Within r2SCAN meta-GGA, CaPd₈Cu₄ (#139) is found to have a colour CIELAB (L*) of 79, a colour CIELAB (a*) of 1, a colour CIELAB (b*) of 3 and a colour CIELAB (C*) of 3. Within r2SCAN meta-GGA, LaRhSn₃ (#10) is found to have a colour CIELAB (L*) of 73, a colour CIELAB (a*) of 2, a colour CIELAB (b*) of 2 and a colour CIELAB (C*) of 2. La₅Pt₃ (#193) was studied in r2SCAN meta-GGA, where its colour CIELAB (L*) equals 84, its colour CIELAB (a*) equals -4, its colour CIELAB (b*) equals 22 and its colour CIELAB (C*) equals 22. TiPt₂Zn₂Ga (#26) was studied in r2SCAN meta-GGA, where its colour CIELAB (L*) equals 77, its colour CIELAB (a*) equals -1, its colour CIELAB (b*) equals -2 and its colour CIELAB (C*) equals 2. PtCu₂Zn₅ (#139) was studied in r2SCAN meta-GGA, where its colour CIELAB (L*) equals 85, its colour CIELAB (a*) equals 1, its colour CIELAB (b*) equals 11 and its colour CIELAB (C*) equals 11. Li₂SrCu₂As₂ (#166) was studied in r2SCAN meta-GGA, where its colour CIELAB (L*) equals 68, its colour CIELAB (a*) equals 1, its colour CIELAB (b*) equals 1 and its colour CIELAB (C*) equals 1. Within r2SCAN meta-GGA, Au₃Zn₄ (#71) is found to have a colour CIELAB (L*) of 88, a colour CIELAB (a*) of 2, a colour CIELAB (b*) of 5 and a colour CIELAB (C*) of 5. Within r2SCAN meta-GGA, Ti₆NiTe₂ (#189) is found to have a colour CIELAB (L*) of 76, a colour CIELAB (a*) of 4, a colour CIELAB (b*) of 0.00 and a colour CIELAB (C*) of 4. Within r2SCAN meta-GGA, Y₃AsS₂ (#71) is found to have a colour CIELAB (L*) of 45, a colour CIELAB (a*) of 48, a colour CIELAB (b*) of -1 and a colour CIELAB (C*) of 48. Within r2SCAN meta-GGA, B2 HfPt (Pm-3m) is found to have a colour CIELAB (L*) of 84, a colour CIELAB (a*) of -10, a colour CIELAB (b*) of 32 and a colour CIELAB (C*) of 33. Within r2SCAN+rVV10, La₅As₄Se (#71) is found to have a colour CIELAB (L*) of 63, a colour CIELAB (a*) of 2, a colour CIELAB (b*) of 2 and a colour CIELAB (C*) of 2. Within r2SCAN meta-GGA, MoNi₂Ir (#62) is found to have a colour CIELAB (L*) of 85, a colour CIELAB (a*) of 0.00, a colour CIELAB (b*) of -2 and a colour CIELAB (C*) of 2. EuCo₂Si₂ (#139) was studied in r2SCAN meta-GGA, where its colour CIELAB (L*) equals 70, its colour CIELAB (a*) equals 5, its colour CIELAB (b*) equals 0.00 and its colour CIELAB (C*) equals 5. Within r2SCAN meta-GGA, LaNiPdSb2 (P4/nmm) is found to have a colour CIELAB (L*) of 74, a colour CIELAB (a*) of 1, a colour CIELAB (b*) of 4 and a colour CIELAB (C*) of 5. Mg5CuGa4 (P4/mmm) was studied in r2SCAN meta-GGA, where its colour CIELAB (L*) equals 93, its colour CIELAB (a*) equals 1, its colour CIELAB (b*) equals 7 and its colour CIELAB (C*) equals 7. Within r2SCAN meta-GGA, Cu₄Zn₅Al (#12) is found to have a colour CIELAB (L*) of 88, a colour CIELAB (a*) of 1, a colour CIELAB (b*) of 8 and a colour CIELAB (C*) of 8.